Within ωB97M-V//ωB97X-D3(BJ), gaseous HfCl3(OSiH3) (name: trichloro(siloxo)hafnium) is found to have a Hf-centred 5d character of the orbital holding the additional electron in the structurally relaxed anion of 59 %, a Hf-centred 6s character of the orbital holding the additional electron in the structurally relaxed anion of 24 %, a Cl-centred 3p character of the orbital holding the additional electron in the structurally relaxed anion of 7 %, a portion of the geometry-optimised anion's extra-electron orbital falling outside the shells occupied in the free atoms of 8 % and a root-mean-square orbital radius r_rms of the excess electron (relaxed anion) of 1.8 Å.
Within ωB97M-V//ωB97X-D3(BJ), gaseous HfOBr2 (name: dibromooxohafnium) is found to have a Hf-centred 5d character of the orbital holding the additional electron in the structurally relaxed anion of 51 %, a Hf-centred 6s character of the orbital holding the additional electron in the structurally relaxed anion of 39 %, a portion of the geometry-optimised anion's extra-electron orbital falling outside the shells occupied in the free atoms of 7 % and a root-mean-square orbital radius r_rms of the excess electron (relaxed anion) of 1.8 Å.